Simulation summary

SnReMoS6 [P3m1] by LDA => density of states within about 0.2 eV of the Fermi level 0.567 states/eV per atom, spin polarisation near the Fermi level 25.95 %, largest spin moment on one atom 0.423 μB
CuZnAs [P63mc], -4.5% (11-20) biaxial strain by PBEsol => density of states within about 0.2 eV of the Fermi level 0.092 states/eV per atom, energy relative to the unstrained cell 32.14 meV/atom, mean in-plane stress, positive in tension -6.883 GPa
MnNi7 [Fm-3m] by HSE06 => density of states within about 0.2 eV of the Fermi level 0.359 states/eV per atom, spin polarisation near the Fermi level -30.11 %, largest spin moment on one atom 3.923 μB
Zr2FeAs2 [P63/mmc] by HSE06 => density of states within about 0.2 eV of the Fermi level 0.213 states/eV per atom
Co7Ni2Cu [P3m1], under uniaxial strain of -1.2% in the [0001] direction by r2SCAN => density of states within about 0.2 eV of the Fermi level 0.677 states/eV per atom, spin polarisation near the Fermi level -61.45 %, largest spin moment on one atom 1.877 μB, energy relative to the unstrained cell 1.778 meV/atom, uniaxial stress, positive in tension -4.282 GPa
PdAu2In2 [P-3m1] by SCAN+rVV10 => density of states within about 0.2 eV of the Fermi level 0.358 states/eV per atom
TiSnS2Se2 [Cm], under uniaxial strain of -1.6% in the [010] direction by r²SCAN+D3(BJ) => density of states within about 0.2 eV of the Fermi level 0.183 states/eV per atom, energy relative to the unstrained cell 1.603 meV/atom, uniaxial stress, positive in tension -1.496 GPa
Hf3V2In3 [Immm] by r2SCAN => density of states within about 0.2 eV of the Fermi level 0.901 states/eV per atom, shear modulus (Hill average) 35.63 GPa, Young's modulus (Hill average) 97.28 GPa, Poisson's ratio (Hill average) 0.365, longitudinal speed of sound in a polycrystal 3.997 km/s, transverse speed of sound in a polycrystal 1.842 km/s